First-principles data

We ran PBEsol on tetragonal Ta8W (I4/mmm, #139) and found that its average DOS within approximately ±0.4 eV of the Fermi level is 1.181 states/eV per atom.

When tetragonal ordered Sr4As0.5P2.5 (I-4, #82) is calculated with r²SCAN+rVV10 (remark: doubtful: it includes the strain energy of another functional's geometry), the ΔE_f is -1.24 eV/atom.

When a Mg_{Na} center in rhombohedral Cs2NaCoF6 (R-3m, #166) (site fraction 1/4) is calculated with r²SCAN+rVV10 (remark: doubtful: the cells may be in different spin or electronic states, so their differences needn't come from the stated change), the calculated maximum bandgap in the neighbourhood of the Fermi energy is 1.925 eV.

We ran MACE-MPA-0 (machine-learned potential) on tetragonal CaPtGeSi2 (I4mm, #107) and found that its compression modulus is 95 GPa.

When a Sr_{La} center in hexagonal LaIr2Al3 (P6/mmm, #191) (site fraction 1/6) is calculated with r2SCAN, the substitution energy is 1.11 eV.

We ran PET-MAD-S 1.6 (machine-learned potential) on rhombohedral CuAg3Al3 (R3, #146) and found that its Debye temperature Θ_D from the average sound velocity is 260.1 K.

We ran PBEsol on orthorhombic Sc5ZrRh6 (Cmmm, #65) and found that its ΔE_f is -0.96 eV/atom.

When a (100)-oriented surface of tetragonal La4Ag3Sn (I4/mmm, #139) (slab thickness = 8.1 Å) is calculated with PET-OMat-S (machine-learned potential), the surface formation energy is 0.65 J m-2.

We ran r2SCAN on a Si_{In} center (site 3 of 3) in orthorhombic ordered In0.5Ga0.375Al0.125N (Cmm2, #35) (site fraction 1/8) and found that its substitution energy is -1.47 eV.

When a Te_{P} center in tetragonal BaPt2P (I4_1/amd, #141) (site fraction 1/8) is calculated with SG4 (remark: doubtful: it includes the strain energy of another functional's geometry), the substitution energy is 0.61 eV.

When Ta2IrNi8 (C2/m) is calculated with r2SCAN (remark: doubtful: the average over energy may be far from the value at the Fermi level itself, and can even change the other way), the average DOS within approximately ±0.4 eV of the Fermi level is 0.969 states/eV per atom.

We ran GAM on a (10-10)-oriented surface of hexagonal ScPt3Al2 (P6_3/mmc, #194) (slab thickness = 11.1 Å) and found that its average DOS within approximately ±0.2 eV of the Fermi level is 0.549 states/eV per atom.